ReMoVSe5Te (Cm), +3.6% shear strain between [010] and [100]; r²SCAN+D3(BJ); ΔE vs. the undeformed cell 2.372 meV atom⁻¹; tangential stress 0.995 GPa
CaGa4O7 (C2/c), +1% uniaxial strain along [010]; DFT (r2SCAN); ΔE vs. the undeformed cell 0.504 meV atom⁻¹; uniaxial normal stress (compression negative) 1.213 GPa
GeLa2O7Ti (#36), +3% shear strain between [001] and [100]; DFT (r2SCAN); ΔE vs. the undeformed cell 4.563 meV atom⁻¹; tangential stress 3.908 GPa
AuCa2IO2 (#166), -0.75% biaxial strain in the (10-10) plane; PET-MAD-S 1.6+D3(BJ) (machine-learned potential); ΔE vs. the undeformed cell 0.835 meV atom⁻¹; mean in-plane stress σ_∥ (positive = tensile) -0.839 GPa
Cu4Pd5 (#139), +1% biaxial strain in the (100) plane; PET-MAD-S 1.6 (machine-learned potential); ΔE vs. the undeformed cell 1.844 meV atom⁻¹; mean in-plane stress σ_∥ (positive = tensile) 2.180 GPa
AlCl6Cs2Tl (#225), -0.75% biaxial strain in the (111) plane; PET-OMat-S+D3(BJ) (machine-learned potential); ΔE vs. the undeformed cell 0.274 meV atom⁻¹; mean in-plane stress σ_∥ (positive = tensile) -0.187 GPa
O8SSeTe2 (#8), -0.5% uniaxial strain along [010]; PET-OMat-S (machine-learned potential); ΔE vs. the undeformed cell 0.256 meV atom⁻¹; uniaxial normal stress (compression negative) -0.996 GPa
Mo3V5 (#123), +2.4% uniaxial strain along [001], other dimensions held; CHGNet 0.3.0 (machine-learned potential); ΔE vs. the undeformed cell 7.206 meV atom⁻¹; uniaxial normal stress (compression negative) 6.573 GPa